Simulation summary

* an O vacancy near the interface of amorphous SiO2 on amorphous InGaZnO4, 3.3 Å into the amorphous InGaZnO4 from interface 1: r2SCAN (remark: one site in one model; shallow levels aren't counted; includes a wider rearrangement of the stack; a lower structure may be missing) lowest-formation-energy charge state across the whole amorphous InGaZnO₄ band gap 2 e
* near-interfacial V_O in an amorphous HfO₂/InGaZnO₄ bilayer, both layers amorphous, mixed Ga/In coordination (1 Ga, 3 In), 4.1 Å inside a-InGaZnO₄ from interface 2: HSE06 (remark: one site in one model; shallow levels aren't counted; the defect moves or rebonds away from this site; a nearby site is lower; a lower state of another sort isn't counted; a lower structure may be missing) lowest-formation-energy charge state across the whole amorphous InGaZnO₄ band gap 2 e
* Sn on Ga's site near the interface of amorphous Al2O3 on amorphous InGaZnO4, 2.5 Å into the amorphous InGaZnO4 from interface 1: HSE06 (remark: one site in one model; shallow levels aren't counted) lowest-formation-energy charge state across the whole amorphous InGaZnO₄ band gap 1 e